r²SCAN+rVV10 run on shorted MIM capacitor with a wurtzite Al₀.₆₇Sc₀.₃₃N(0001) dielectric and Pt(111) electrodes, 8 cation planes thick, ordered alloy with zigzag chains of the rarer cation, fcc Pt strained to fit the film, abrupt single-domain model, polarized from bottom to top, with one added H atom in the layer of cation plane 5 from the bottom, one per 55 Å², neutral cell, planes counted from the interface that the polarization points away from (remark: not checked against measurements) finished: layer-resolved out-of-plane cation–anion polar shift (cation layer 7) = 0.56 angstrom, layer-resolved out-of-plane cation–anion polar shift (cation layer 8) = 0.61 angstrom